Computed values

Formula & Symmetry & Case & Method & Distance from the C atom to its nearest neighbour, Zn (charge 0) [Å] & Displacement of the C atom from the lattice site (charge 0) [Å] & Distance from the C atom to its nearest neighbour, Zn (charge -1) [Å] & Displacement of the C atom from the lattice site (charge -1) [Å] & Distance from the C atom to its nearest neighbour, Zn (charge -2) [Å] & Displacement of the C atom from the lattice site (charge -2) [Å] \\
\hline
ZnTe & F-43m & C on Te's site & DD-RSH-CAM & 2.01 & 0.60 & 2.02 & 0.10 & 1.98 & 0.01 \\